DFT results

CsLaTe4 (space group P4/nbm) was studied in r2SCAN+rVV10, where its mean Bader basin volume (Cs) equals 41.0 Å³, its mean Bader basin volume (La) equals 23.0 Å³ and its mean Bader basin volume (Te) equals 41.9 Å³.

Within r²SCAN, InSn4 (space group Cmmm) is found to have a mean Bader basin volume (In) of 26.5 Å³ and a mean Bader basin volume (Sn) of 27.6 Å³.

Within r²SCAN, Fe2RhO (space group P3m1) is found to have a mean Bader basin volume (Fe) of 10.8 Å³, a mean Bader basin volume (Rh) of 16.6 Å³ and a mean Bader basin volume (O) of 10.6 Å³.

Within r²SCAN, Ca2Mg3Rh2 (space group C2/m) is found to have a mean Bader basin volume (Ca) of 15.3 Å³, a mean Bader basin volume (Mg) of 11.1 Å³ and a mean Bader basin volume (Rh) of 44.2 Å³.

BaLuAgSe3 (space group Cmcm) was studied in r2SCAN+rVV10, where its mean Bader basin volume (Ag) equals 19.7 Å³, its mean Bader basin volume (Ba) equals 26.6 Å³, its mean Bader basin volume (Lu) equals 14.7 Å³ and its mean Bader basin volume (Se) equals 31.7 Å³.

Within r2SCAN+rVV10, AgAuTe (space group C2/m) is found to have a mean Bader basin volume (Ag) of 19.0 Å³, a mean Bader basin volume (Au) of 23.7 Å³ and a mean Bader basin volume (Te) of 29.8 Å³.

Rh4CuGe2 (space group R-3m) was studied in r²SCAN, where its mean Bader basin volume (Rh) equals 16.2 Å³, its mean Bader basin volume (Cu) equals 9.7 Å³ and its mean Bader basin volume (Ge) equals 12.1 Å³.

Within r²SCAN, La3Ga2Al4 (space group C2/m) is found to have a mean Bader basin volume (La) of 24.9 Å³, a mean Bader basin volume (Ga) of 32.0 Å³ and a mean Bader basin volume (Al) of 21.7 Å³.

Ho2CoIn8 (space group P4/mmm) was studied in r²SCAN, where its mean Bader basin volume (Ho) equals 17.8 Å³, its mean Bader basin volume (Co) equals 15.7 Å³ and its mean Bader basin volume (In) equals 24.7 Å³.

Within r2SCAN+rVV10, K2PbPuSe4 (space group P2/m) is found to have a mean Bader basin volume (K) of 21.8 Å³, a mean Bader basin volume (Pb) of 25.8 Å³, a mean Bader basin volume (Pu) of 20.7 Å³ and a mean Bader basin volume (Se) of 38.1 Å³.

AgAu5Zn8 (space group I-4) was studied in r²SCAN, where its mean Bader basin volume (Ag) equals 20.4 Å³, its mean Bader basin volume (Au) equals 21.5 Å³ and its mean Bader basin volume (Zn) equals 12.6 Å³.

CoGa3 (space group Cmcm) was studied in r²SCAN, where its mean Bader basin volume (Co) equals 13.3 Å³ and its mean Bader basin volume (Ga) equals 14.6 Å³.